| Formula | Space group | Case | Method | Remark | Defect formation enthalpy ΔHf [eV] |
|---|---|---|---|---|---|
| Ta2NbN3 | Pmc21 | neutral B interstitial, 24-atom cell, from the pure elements | BLYP | doubtful: it includes the strain energy of another functional's geometry | 4.91 |
| Fe6GaBi | P-6m2 | neutral Fe vacancy (site 2 of 2), 24-atom cell, from the pure elements | PET-OMat-S (machine-learned potential) | - | 0.57 |
| ZrW2 | Fd-3m | neutral W-on-Zr antisite, 24-atom cell, W-rich | PBE | - | 1.24 |
| ordered Bi2Se1.5Te1.5 | Cm | Vac_Se⁰ defect (site 1 of 3), 30-atom cell, chemical potentials of the pure elements | optB88-vdW | doubtful: it includes the strain energy of another functional's geometry | 2.02 |